Computed values

[HSE06] NaGaTe2 in P-4m2, +1% biaxial strain in the (001) plane, other dimensions held: calculated smallest valence-to-conduction band gap at the same k-point = 1.152 eV, median of the energy distribution of optical transitions = 5.277 eV, strain energy per atom = 1.201 meV/atom, mean in-plane normal stress in the tension-positive convention = 0.630 GPa
[r²SCAN] La5PAs4 in Immm: lattice parameter a = 4.363 Å, lattice constant b = 6.172 Å, c lattice constant = 21.82 Å, calculated density = 5.795 g/cm^3, ⟨d_NN⟩ = 3.074 Å
[LDA] Zr4P3O in Cmmm, +3.6% shear strain between [001] and [010]: electronic density of states near the Fermi level (within about 0.2 eV) = 0.498 states/eV per atom, strain energy per atom = 3.397 meV/atom, τ = 1.915 GPa
[r2SCAN+rVV10] Co6Hf2Sc3Ta in #65, lattice fixed to that of Sc3Hf2TaIr6: electronic density of states near the Fermi level (within about 0.4 eV) = 0.441 states/eV per atom, spin polarisation in the vicinity of the Fermi level = 46.35 %, maximum site-projected spin moment = 1.368 Bohr magnetons